[r²SCAN] in-plane Mg diffusion at the Rh(111)/TiN(111) coincidence interface (Ti-terminated TiN), 16:13 coincidence cell, rotation angle 13.9°, TiN strained by -0.4% and -0.4% (remark: this method missed its lab check; an idealized interface; metastable, as the host can rebuild around the defect): relative energy of the substitutional Mg–vacancy pair on Rh sites, referenced to the most stable Mg state there = 1.39 eV